clean (010) face of orthorhombic NiSi (Pnma, shortest axis b), surface Ni atom (bonded to 4 Si, and to C of the adsorbate; level with the adsorbate-free surface's top heavy atom) beside reacted CF3COOH (split into OH (on Si) and C2F3O (on Ni and Si)), adsorbed at a surface density of 0.89 × 10¹⁴ per cm² / RPBE ΔSCF on r2SCAN+rVV10 geometries (remark: its lab check passed, but had no case like this; the thin slab distorts; the surface is metastable, as it has a lower form; other products may be lower) / Ni 2p3/2 BE shift from the substrate signal -0.68 eV